Within r2SCAN+rVV10 with HSE06 band edges, orthorhombic disilicon dinitride oxide (010)/silica(101) (I-42d) is found to have a conduction band offset (film relative to the substrate) of 0.497 eV.
Within r2SCAN+rVV10, P63/mmc Co(0001) on F-43m GaP(111)A, fit 2 (remark: this method failed a lab check: work of separation) is found to have an interface separation energy of 2.29 J/m2.
Within r2SCAN+rVV10 with HSE06 band edges, a perovskite Ti3AlC(100)/rock-salt magnesium oxide (100) stack, fit 2 (remark: this method failed a lab check: a barrier's change between two metals on one substrate) is found to have a ΦBn of 2.61 eV and a ΦBp of 4.08 eV.
P42/mnm RuO2(101) on P42/mnm ZnSb2O6(101), fit 2 was studied in r2SCAN+rVV10 with HSE06 band edges (remark: this method failed a lab check: a barrier's change between two metals on one substrate), where its ΦBn equals -0.0349 eV and its ΦBp equals 2.85 eV.
Within DFT (r2SCAN), the tetragonal sodium copper tantalum oxide Na3CuTa4O12 (211) surface [P42/nmc, tetragonal] (remark: perhaps lowered by a distortion) is found to have a surface energy of 1.35 J/m2.
a cubic YPt3(100)/rock-salt magnesium oxide (100) stack was studied in r2SCAN+rVV10 with HSE06 band edges (remark: this method failed a lab check: a barrier's change between two metals on one substrate), where its ΦBn equals 3.54 eV and its ΦBp equals 3.15 eV.
Within r2SCAN+rVV10, cubic titanium nitride (100) on cubic sodium fluoride (100), fit 2 is found to have a minimum atom–atom distance between film and substrate of 2.61 angstrom and an interface dipole of 0.873 eV.
Pm-3m HoTl(110) on Fm-3m LiCl(100) was studied in r2SCAN+rVV10 with HSE06 band edges (remark: this method failed a lab check: a barrier's change between two metals on one substrate; 4f levels left out), where its ΦBn equals 2.71 eV and its ΦBp equals 5.18 eV.
hexagonal gallium(II) sulfide (0001) on rhombohedral Te4O9(0001) was studied in r2SCAN+rVV10, where its interface separation energy equals 0.268 J/m2, its minimum atom–atom distance between film and substrate equals 3.29 angstrom and its interface dipole equals -0.00473 eV.
a cubic scandium trialuminide (100)/cubic sodium chloride (100) stack was studied in r2SCAN+rVV10 with HSE06 band edges (remark: this method failed a lab check: a barrier's change between two metals on one substrate), where its ΦBn equals 0.958 eV and its ΦBp equals 5.73 eV.
Within DFT (r2SCAN), hexagonal intermetallic Hf5Zr3Ti [P63/mcm, hexagonal] (remark: with spin-orbit coupling) is found to have an energy above the convex hull of competing phases of 61 meV atom⁻¹.
Within r2SCAN+rVV10, Cmc21 BaZnF4(010) on Pnma LaScO3(001) is found to have an interface separation energy of 0.980 J/m2, a minimum atom–atom distance between film and substrate of 2.51 angstrom and an interface dipole of -0.00975 eV.
the indium antimonide/aluminum antimonide heterojunction grown on In0.375Al0.625Sb(110) was studied in HSE06 with spin–orbit coupling, where its conduction band offset (second layer relative to the first layer) equals 0.606 eV and its theoretical bandgap of the second layer equals 1.36 eV.
Within HSE06 with spin–orbit coupling, the In0.125Ga0.875As0.125Sb0.875/InAlAs (In content 25%) heterojunction grown on InP(001) is found to have a conduction band offset (second layer relative to the first layer) of 0.0742 eV, a valence band offset (first layer relative to the second layer) of 1.16 eV, a theoretical bandgap of the first layer of 0.517 eV and a theoretical bandgap of the second layer of 1.75 eV.
Within r2SCAN+rVV10, Pm-3m TbZn(100) on Fm-3m LiCl(100) (remark: this method failed a lab check: work of separation) is found to have an interface separation energy of 0.932 J/m2.
Within r2SCAN+rVV10 with HSE06 band edges, cubic zinc selenide (110)/cubic copper niobium selenide (110) is found to have a valence band offset (film relative to the substrate) of -0.616 eV and a conduction band offset (film relative to the substrate) of -0.422 eV.
R-3c Ni3C(10-14) on I41/amd HfSiO4(101) was studied in r2SCAN+rVV10, where its minimum atom–atom distance between film and substrate equals 1.92 angstrom and its interface dipole equals 0.841 eV.
ZnO/Mg0.125Cd0.25Zn0.625O on Cd0.25Zn0.75O(0001) was studied in HSE06 with spin–orbit coupling, where its conduction band offset (second layer relative to the first layer) equals -0.302 eV, its theoretical bandgap of the first layer equals 2.47 eV and its theoretical bandgap of the second layer equals 2.10 eV.
Within r2SCAN+rVV10 with HSE06 band edges, cubic sodium bromide (100)/cubic copper niobium selenide (100) is found to have a valence band offset (film relative to the substrate) of -1.89 eV and a conduction band offset (film relative to the substrate) of 1.30 eV.
fcc platinum(110) on orthorhombic silver metagermanate (001) was studied in r2SCAN+rVV10, where its minimum atom–atom distance between film and substrate equals 2.00 angstrom and its interface dipole equals -0.755 eV.
Within DFT (r2SCAN), the orthorhombic intermetallic ErOsIr (103) surface [Imma, orthorhombic] is found to have a work function of 4.10 eV.
cubic vanadium nitride (100) on trigonal hafnium ditelluride (0001) was studied in r2SCAN+rVV10, where its interface separation energy equals 0.573 J/m2, its minimum atom–atom distance between film and substrate equals 3.01 angstrom and its work function difference (film minus the substrate) equals -1.08 eV.
hexagonal pentatitanium trisilicide (10-10) on cubic barium stannate (110) was studied in r2SCAN+rVV10, where its minimum atom–atom distance between film and substrate equals 1.87 angstrom and its interface dipole equals -0.173 eV.
triclinic Ga8Be3GeSi2B2As16 [P1, triclinic] was studied in G0W0 with spin-orbit coupling, where its theoretical electronic band gap equals 1.47 eV.